{"compound": "Mg2Pt6B", "space_group": "Fm-3m", "system": "neutral B vacancy, 36-atom cell", "method": "DFT-r2SCAN", "avg. 1NN radial relaxation around the defect (+ outward, − inward) [Å]": -0.085, "largest host-atom relaxation distance [Å]": 0.085}
{"compound": "BaMnS2O8", "space_group": "P321", "system": "neutral O vacancy (4-fold site), 36-atom cell", "method": "DFT-r2SCAN", "avg. 1NN radial relaxation around the defect (+ outward, − inward) [Å]": -0.170, "largest host-atom relaxation distance [Å]": 0.170}
{"compound": "MnNi2Zn", "space_group": "P4/mmm, tetragonal", "system": "neutral Mn vacancy, 32-atom host supercell", "method": "DFT-r2SCAN", "avg. 1NN radial relaxation around the defect (+ outward, − inward) [Å]": -0.041, "largest host-atom relaxation distance [Å]": 0.050}
{"compound": "C2OTi3", "space_group": "C2/m, monoclinic", "system": "neutral Ti vacancy (site 2 of 2), 36-atom host supercell", "method": "DFT-r2SCAN", "avg. 1NN radial relaxation around the defect (+ outward, − inward) [Å]": 0.084, "largest host-atom relaxation distance [Å]": 0.125}
{"compound": "S4Se4VW3", "space_group": "P3m1, trigonal", "system": "neutral Se vacancy (site 3 of 4), 36-atom host supercell", "method": "r2SCAN+D3(BJ)", "avg. 1NN radial relaxation around the defect (+ outward, − inward) [Å]": -0.091, "largest host-atom relaxation distance [Å]": 0.101}
{"compound": "B2Ni3Pd", "space_group": "Fmm2, orthorhombic", "system": "neutral Pd vacancy, 36-atom host supercell", "method": "DFT-r2SCAN", "avg. 1NN radial relaxation around the defect (+ outward, − inward) [Å]": -0.092, "largest host-atom relaxation distance [Å]": 0.262}
{"compound": "Zr2Ti6Si7Ge", "space_group": "Cm", "system": "neutral Si vacancy (site 3 of 5), 32-atom cell", "method": "DFT-r2SCAN", "avg. 1NN radial relaxation around the defect (+ outward, − inward) [Å]": -0.011, "largest host-atom relaxation distance [Å]": 0.117}
{"compound": "As2K3Na2Rb", "space_group": "P3m1, trigonal", "system": "neutral Rb vacancy, 32-atom host supercell", "method": "DFT-r2SCAN", "avg. 1NN radial relaxation around the defect (+ outward, − inward) [Å]": -0.199, "largest host-atom relaxation distance [Å]": 0.573}
{"compound": "AlFe3N4", "space_group": "R3m, rhombohedral", "system": "neutral Al vacancy, 32-atom host supercell", "method": "DFT-PBEsol", "avg. 1NN radial relaxation around the defect (+ outward, − inward) [Å]": 0.138, "largest host-atom relaxation distance [Å]": 0.213}
{"compound": "BiIn2Ni3", "space_group": "P-6m2, hexagonal", "system": "neutral antisite Bi on the Ni sublattice, 36-atom host supercell", "method": "DFT-r2SCAN", "avg. 1NN radial relaxation around the defect (+ outward, − inward) [Å]": 0.169, "largest host-atom relaxation distance [Å]": 0.285}
{"compound": "AgAsGeO5", "space_group": "C2/c, monoclinic", "system": "neutral Ag vacancy, 32-atom host supercell", "method": "DFT-r2SCAN", "avg. 1NN radial relaxation around the defect (+ outward, − inward) [Å]": 0.005, "largest host-atom relaxation distance [Å]": 0.085}
{"compound": "HfLaN3Nb", "space_group": "P21/m, monoclinic", "system": "neutral antisite Hf on the Nb sublattice, 24-atom host supercell", "method": "DFT-r2SCAN", "avg. 1NN radial relaxation around the defect (+ outward, − inward) [Å]": -0.012, "largest host-atom relaxation distance [Å]": 0.075}
{"compound": "GeHfMo", "space_group": "P31m, trigonal", "system": "neutral antisite Hf on the Mo sublattice, 27-atom host supercell", "method": "DFT-r2SCAN", "avg. 1NN radial relaxation around the defect (+ outward, − inward) [Å]": 0.051, "largest host-atom relaxation distance [Å]": 0.127}
{"compound": "Co7RuSi8", "space_group": "R3, rhombohedral", "system": "neutral Si vacancy (site 4 of 4), 32-atom host supercell", "method": "DFT-r2SCAN", "remark": "doubtful: the result may have an error that comes from the set-up or the analysis", "avg. 1NN radial relaxation around the defect (+ outward, − inward) [Å]": -0.013}
{"compound": "GeHfO8Sn2", "space_group": "Immm, orthorhombic", "system": "neutral O vacancy (next to 1 Ge, 1 Hf and 1 Sn), 24-atom host supercell", "method": "DFT-r2SCAN", "avg. 1NN radial relaxation around the defect (+ outward, − inward) [Å]": -0.141, "largest host-atom relaxation distance [Å]": 0.712}
{"compound": "PbTi2O5", "space_group": "Pmmn", "system": "neutral Pb vacancy, 32-atom cell", "method": "DFT-HSE06", "avg. 1NN radial relaxation around the defect (+ outward, − inward) [Å]": 0.122, "largest host-atom relaxation distance [Å]": 0.478}
{"compound": "Pb6S5Te", "space_group": "P-3m1, trigonal", "system": "neutral S vacancy (site 3 of 3), 36-atom host supercell", "method": "DFT-r2SCAN", "avg. 1NN radial relaxation around the defect (+ outward, − inward) [Å]": -0.070, "largest host-atom relaxation distance [Å]": 0.093}
{"compound": "GeO4Si", "space_group": "P-421m, tetragonal", "system": "neutral antisite Ge on the Si sublattice, 24-atom host supercell", "method": "DFT-r2SCAN", "avg. 1NN radial relaxation around the defect (+ outward, − inward) [Å]": 0.066, "largest host-atom relaxation distance [Å]": 0.083}
{"compound": "Y4As3Sb", "space_group": "Cmmm", "system": "neutral As vacancy (site 1 of 2), 32-atom cell", "method": "DFT-r2SCAN", "avg. 1NN radial relaxation around the defect (+ outward, − inward) [Å]": 0.043, "largest host-atom relaxation distance [Å]": 0.046}
{"compound": "GaPdSc", "space_group": "P-6m2, hexagonal", "system": "neutral antisite Sc on the Ga sublattice, 36-atom host supercell", "method": "DFT-r2SCAN", "avg. 1NN radial relaxation around the defect (+ outward, − inward) [Å]": 0.038, "largest host-atom relaxation distance [Å]": 0.248}
{"compound": "CHf2N3Ti2", "space_group": "R3m, rhombohedral", "system": "neutral Ti vacancy (next to 3 C and 3 N), 32-atom host supercell", "method": "DFT-r2SCAN", "avg. 1NN radial relaxation around the defect (+ outward, − inward) [Å]": 0.092, "largest host-atom relaxation distance [Å]": 0.118}
{"compound": "Mg6CrMnO8", "space_group": "P4/mmm", "system": "neutral O vacancy (next to 4 Mg and 2 Mn), 32-atom cell", "method": "DFT-r2SCAN", "avg. 1NN radial relaxation around the defect (+ outward, − inward) [Å]": -0.036, "largest host-atom relaxation distance [Å]": 0.235}
{"compound": "MgPbSn2Te4", "space_group": "P2/m, monoclinic", "system": "neutral antisite Pb on the Te sublattice (next to 1 Mg, 2 Pb and 3 Sn), 32-atom host supercell", "method": "DFT-r2SCAN", "avg. 1NN radial relaxation around the defect (+ outward, − inward) [Å]": -0.054, "largest host-atom relaxation distance [Å]": 0.318}
{"compound": "ZrAuCu4", "space_group": "F-43m", "system": "neutral Cu-on-Au antisite, 24-atom cell", "method": "DFT-r2SCAN", "avg. 1NN radial relaxation around the defect (+ outward, − inward) [Å]": -0.022, "largest host-atom relaxation distance [Å]": 0.025}